{"compound": "InRhTe₂", "space_group": "P3̄m1, no. 164", "method": "r2SCAN", "resistivity at 300 K of a square wire 8 nm wide in r2SCAN [μΩ cm]": 59.4}
{"compound": "AgLi₂Pd₃", "space_group": "P3̄m1, no. 164", "method": "r2SCAN", "resistivity at 300 K of a square wire 8 nm wide in r2SCAN [μΩ cm]": 7.9}
{"compound": "NaTl-type LiZn", "space_group": "Fd-3m", "method": "r2SCAN", "resistivity at 300 K of a square wire 8 nm wide in r2SCAN [μΩ cm]": 17.5}
{"compound": "Ga₂Ho", "space_group": "P6/mmm, no. 191", "method": "r2SCAN", "resistivity at 300 K of a square wire 8 nm wide in r2SCAN [μΩ cm]": 39.2}
{"compound": "YCdIn2", "space_group": "P4/mmm", "method": "r2SCAN", "resistivity at 300 K of a square wire 8 nm wide in r2SCAN [μΩ cm]": 28.1}
{"compound": "AsBNb₂", "space_group": "P6₃/mmc, no. 194", "method": "r2SCAN", "resistivity at 300 K of a square wire 8 nm wide in r2SCAN [μΩ cm]": 35.4}
{"compound": "CoNiSi₄", "space_group": "P4/mmm, no. 123", "method": "r2SCAN", "resistivity at 300 K of a square wire 8 nm wide in r2SCAN [μΩ cm]": 23.4}
{"compound": "Li2ScCu2As2", "space_group": "R-3m", "method": "r2SCAN", "resistivity at 300 K of a square wire 8 nm wide in r2SCAN [μΩ cm]": 72.1}
{"compound": "Al₂Ho", "space_group": "Fd3̄m, no. 227", "method": "r2SCAN", "resistivity at 300 K of a square wire 8 nm wide in r2SCAN [μΩ cm]": 55.3}
{"compound": "PRbRh", "space_group": "P4/nmm, no. 129", "method": "r2SCAN", "resistivity at 300 K of a square wire 8 nm wide in r2SCAN [μΩ cm]": 32.3}
{"compound": "KP₂Rh₂", "space_group": "I4/mmm, no. 139", "method": "r2SCAN", "resistivity at 300 K of a square wire 8 nm wide in r2SCAN [μΩ cm]": 27.0}
{"compound": "LiPd₃Sc", "space_group": "Cmmm, no. 65", "method": "r2SCAN", "resistivity at 300 K of a square wire 8 nm wide in r2SCAN [μΩ cm]": 18.1}
{"compound": "CaAg2Ge2", "space_group": "I4/mmm", "method": "r2SCAN", "resistivity at 300 K of a square wire 8 nm wide in r2SCAN [μΩ cm]": 21.7}
{"compound": "B₃HY₂", "space_group": "R3̄m, no. 166", "method": "r2SCAN", "resistivity at 300 K of a square wire 8 nm wide in r2SCAN [μΩ cm]": 36.3}
{"compound": "Ca₂MgPd₂", "space_group": "Immm, no. 71", "method": "r2SCAN", "resistivity at 300 K of a square wire 8 nm wide in r2SCAN [μΩ cm]": 17.7}
{"compound": "As₄CaZr₃", "space_group": "Pm3̄m, no. 221", "method": "r2SCAN", "resistivity at 300 K of a square wire 8 nm wide in r2SCAN [μΩ cm]": 48.6}
{"compound": "BePtSr", "space_group": "P2₁3, no. 198", "method": "r2SCAN", "resistivity at 300 K of a square wire 8 nm wide in r2SCAN [μΩ cm]": 127.5}
{"compound": "inverse perovskite InLa₃N", "method": "r2SCAN", "resistivity at 300 K of a square wire 8 nm wide in r2SCAN [μΩ cm]": 58.2}
{"compound": "LuPaPt4", "space_group": "I4mm", "method": "r2SCAN", "resistivity at 300 K of a square wire 8 nm wide in r2SCAN [μΩ cm]": 20.4}
{"compound": "rock-salt PTh", "method": "r2SCAN", "resistivity at 300 K of a square wire 8 nm wide in r2SCAN [μΩ cm]": 23.6}
{"compound": "P₂Pd₂Sr", "space_group": "I4/mmm, no. 139", "method": "r2SCAN", "resistivity at 300 K of a square wire 8 nm wide in r2SCAN [μΩ cm]": 23.1}
{"compound": "As₂LiSn₂", "space_group": "R3̄m, no. 166", "method": "r2SCAN", "resistivity at 300 K of a square wire 8 nm wide in r2SCAN [μΩ cm]": 109.8}
{"compound": "SnTeY₂", "space_group": "P4/mmm, no. 123", "method": "r2SCAN", "resistivity at 300 K of a square wire 8 nm wide in r2SCAN [μΩ cm]": 54.3}
{"compound": "Si₂Tc₂Th", "space_group": "I4/mmm, no. 139", "method": "r2SCAN", "resistivity at 300 K of a square wire 8 nm wide in r2SCAN [μΩ cm]": 41.9}